Calculated properties

formula	case	theory	remark	log10 of the uptake rate on W(110) over that on H-terminated SiC (150 °C)	log10 of the uptake rate on W(110) over that on H-terminated SiC (250 °C)	log10 of the uptake rate on W(110) over that on H-terminated SiC (350 °C)
bare W(110) versus 4H-SiC(0001), with one H on each top Si atom	initial uptake of tetrakis(dimethylamido)hafnium after the inhibitor aniline (100 Pa; a layer with a one-molecule gap in each cell wherever it stays), precursor at 10 Pa	transition-state theory on r²SCAN+rVV10 (no better than guessing on published processes)	this method missed its lab check on sticking probabilities; first steps on ideal surfaces, not a film's selectivity; this approach missed its lab check on selectivity; uptake on H-terminated SiC is rough; uptake on W(110) may be too high	14.5	13.6	12.8